## O vacancy with Mg in place of Hf beside it near the interface of amorphous HfO2 on amorphous InGaZnO4, a-HfO2 side of interface 1, d = 0.0 Å
DFT-HSE06 results
remark: one site in one model; includes a wider rearrangement of the stack; a lower structure may be missing; a hybrid's energy for a metal is a doubtful reference; not checked against measurements
passivation reaction energy (negative if exothermic) exchanging atoms with hcp Mg and hcp Hf (Fermi level at mid-gap of amorphous InGaZnO4): 6.11 eV